First-principles data

crystal & symmetry & functional & result & expt. \\
\hline
Sc$_2$Sb & P4/nmm & r2SCAN & D$_{calc}$ 5.04 g/cm³; E$_{coh}$ 4.43 eV atom⁻¹; DOS at the Fermi level 0.623 per eV per atom & - \\
LiMnO$_2$ & Pnma & r2SCAN+U & D$_{calc}$ 4.28 g/cm³; decomposition energy ΔE$_d$ (compound minus competing phases) 22 meV per atom & LiMnO2 (orthorhombic, Pmmn): density = 4.2 g/cm³ \\
Li$_3$NiO$_3$ & P4$_2$/mnm & r2SCAN & D$_{calc}$ 3.18 g/cm³; decomposition energy ΔE$_d$ (compound minus competing phases) 38 meV per atom; E$_{coh}$ 4.26 eV atom⁻¹ & - \\
NiAu(CN)$_3$ & P2$_1$/m & r2SCAN & D$_{calc}$ 4.45 g/cm³; decomposition energy ΔE$_d$ (compound minus competing phases) 441 meV per atom; E$_{coh}$ 5.23 eV atom⁻¹ & - \\
RbLaO$_2$ & R$\bar{3}$m & r2SCAN+rVV10 & D$_{calc}$ 5.46 g/cm³; decomposition energy ΔE$_d$ (compound minus competing phases) -106 meV per atom; E$_{coh}$ 5.57 eV atom⁻¹ & - \\
NaHg$_2$O$_2$I & P6$_2$22 & PBE & D$_{calc}$ 7.03 g/cm³; decomposition energy ΔE$_d$ (compound minus competing phases) -51 meV per atom; E$_{coh}$ 2.22 eV atom⁻¹ & - \\
RuLi₂F₆ & P4₂/mnm & r2SCAN+rVV10 & D$_{calc}$ 4.01 g/cm³; decomposition energy ΔE$_d$ (compound minus competing phases) -60 meV per atom; E$_{coh}$ 4.29 eV atom⁻¹ & - \\
LiZnTlSb$_2$ & Fmm2 & r2SCAN & D$_{calc}$ 6.47 g/cm³; decomposition energy ΔE$_d$ (compound minus competing phases) 148 meV per atom; E$_{coh}$ 2.18 eV atom⁻¹; DOS at the Fermi level 0.16 per eV per atom & - \\
K2TcOF4 & P4/mmm & r2SCAN & D$_{calc}$ 3.25 g/cm³; E$_{coh}$ 4.40 eV atom⁻¹ & - \\
Zr$_2$Pt$_3$Zn & P4/mmm & r2SCAN & D$_{calc}$ 13.35 g/cm³; decomposition energy ΔE$_d$ (compound minus competing phases) 136 meV per atom; E$_{coh}$ 5.90 eV atom⁻¹; DOS at the Fermi level 0.52 per eV per atom & - \\
Li$_2$NiMoO$_4$ & C2/c & r2SCAN+U & D$_{calc}$ 5.12 g/cm³; decomposition energy ΔE$_d$ (compound minus competing phases) 55 meV per atom & - \\
Na$_4$CrO$_2$F$_3$ & C2/m & r2SCAN+rVV10 & D$_{calc}$ 3.50 g/cm³; E$_{coh}$ 4.32 eV atom⁻¹ & - \\